Computed values

formula; symmetry; system; method; remark; result
a-SiO₂ (4.1 OH/nm²); -; "reaction [C2H3O2]* + Mo(CO)6 → [C2H3O2]Mo(CO)5* + CO at a full inhibitor layer of acetic acid (bound by AcOH + OH* → C2H3O2* + H2O; 3.4 per nm²), less one molecule per cell,, slab cell with a surface area of 1.45 nm²"; r2SCAN+rVV10; "one patch of a glass that a learned potential made; the slab has a lower form"; "partial charge of the reacting O atom at the transition state from Bader analysis -1.25 e; partial charge of the reacting Mo atom at the transition state from Bader analysis 1.47 e; partial charge of the reacting C atom at the transition state from Bader analysis 1.16 e"
amorphous In-Ga-Zn-O (In:Ga:Zn = 3:1:2); -; "In atom (bonded to 5 O; 2.60 Å from the defect) at interstitial H (charge -1; as a hydroxyl; nearest metals Zn at 2.4 Å, Zn at 2.4 Å, Zn at 2.6 Å, In at 2.6 Å and In at 2.7 Å)"; r2SCAN; "not checked against measurements; a learned potential made the glass; it may ionize in a larger cell; metals trap two of the electrons, and in HSE06 such forms are almost never as stable as charge +1; without the cell's charged background, about 0.2 eV higher per unit of positive charge; with the core hole its sign may differ"; "initial-state ΔBE(In 1s) vs. the In mean in the defect-free film 0.10 eV; In 1s binding energy shift without final-state effects, relative to the same atom in the absence of the defect 0.12 eV"
Br-atom loss on electron ionization of gaseous SiHClBr₂ (products: SiHClBr⁺ + Br + 2 e⁻); -; -; r2SCAN-D4//ωB97X-D3(BJ); not checked against measurements; thermodynamic threshold energy at 0 K 11.67 eV
HfO2; P21/c; baddeleyite structure, axes a < b < c, β = 100°, in compression along [100], other stresses relaxed; r2SCAN; -; "compressive Cauchy stress at a compressive strain of 0.8% 1.92 GPa; compressive Cauchy stress at a compressive strain of 2% 4.67 GPa; compressive Cauchy stress at a compressive strain of 4% 8.87 GPa; compressive Cauchy stress at a compressive strain of 6% 12.4 GPa; compressive Cauchy stress at a compressive strain of 8% 15.4 GPa; compressive Cauchy stress at a compressive strain of 10% 17.0 GPa"